[r²SCAN+D3(BJ)] SnGeBi4Se8 (Cm): volume = 28.0 Å3/atom